Computed values

RPBE run on Ag diffusion along the coincidence interface of Cu(111) with bcc Ta(110), matched at 14:10 surface cells, rotated by 10.2°, Ta strained by 3.1% and -2.7% (remark: the same calculation in r2SCAN missed its lab check; an idealized interface) finished: Arrhenius activation energy for diffusion along [-101], including any point-defect formation term = 1.36 eV, Arrhenius activation energy for diffusion along [1-21], including any point-defect formation term = 1.36 eV, activation energy difference relative to bulk diffusion, along the easiest direction = -0.20 eV, lowest grain-boundary diffusion activation energy relative to bulk, including the segregation energy = -0.40 eV
r2SCAN run on antipolar orthorhombic (Pbca) ZrO2 co-doped with 6.25 cat.% La and 6.25 cat.% Ta, epitaxially strained to the (001) plane of the polar phase at 0% biaxial strain, in its own lowest-energy orientation, single Zr28La2Ta2O64 SQS (remark: not checked against measurements) finished: calculated electronic band gap (counting any defect levels) = 4.01 eV
DD-PBE0 on HSE06 geometries run on alpha-aluminum oxide (R-3c, rhombohedral), C_Al-Ge_Al, charge +1, spin 1/2, about C3 symmetry, nucleus: Al with 6 O at 1.79 to 2.16 Å, 3.14 Å from the atom with the most spin, mean of 3 alike (remark: the isotropic part lacks core polarization) finished: ²⁷Al Fermi contact coupling A_iso = 14.0 MHz, ²⁷Al anisotropic hyperfine constant b (A∥ = a + 2b) = 1.40 MHz
DD-PBE0 on HSE06 geometries run on rutile SnO2 (P42/mnm), Ta on Sn's site next to Zn on Sn's site, charge +1, spin 1, about C1 symmetry, nucleus: Sn with 6 O at 2.02 to 2.21 Å, 3.69 Å from the atom with the most spin (remark: the isotropic part lacks core polarization) finished: a_iso(¹¹⁹Sn) = 60.2 MHz, ¹¹⁹Sn dipolar hyperfine coupling T (A∥ = a_iso + 2T) = 3.06 MHz